compound, symmetry, system, method, remark, specific surface energy [J/m²]
rhombohedral intermetallic RuIr (11-20), R-3m, 8.1 Å film, PBE, -, 2.93
monoclinic Ti2SiGe (010), C2/m, 3.7 Å film, r²SCAN, doubtful: it includes the strain energy of another functional's geometry, 1.71